First-principles data

- SnGeSi4N8 (Pm, #6): mBJ CBM effective mass 0.50 m_0
- cadmium diarsenide (CdAs2) (I4122, #98), biaxially strained by +1.6% in the (100) plane: r²SCAN CBM effective mass 0.21 m_0; vs observed: unstrained CdAs2 (I4122): electron mass 0.2 m_e
- hcp argon (P63/mmc, #194): rVV10 CBM effective mass 0.54 m_0; vs observed: Ar (solid, Fm-3m): electron mass 0.45 m_e (from Wannier series of CH3I impurity, impurity exciton spectra)
- HfNAt (Pmmn, #59): vdW-DF2 CBM effective mass 0.45 m_0
- CdPb4Se3Te2 (Cm, #8): AM05 CBM effective mass 0.16 m_0
- C8H32N4O16P4 (I-4, #82), under 1 GPa pressure: rVV10 CBM effective mass 1.06 m_0
- Pb3BeSSe3 (Cm, #8): HISS CBM effective mass 0.40 m_0
- C8H7BrO2Ru (P-1, #2): r2SCAN+rVV10 (remark: doubtful) CBM effective mass 2.48 m_0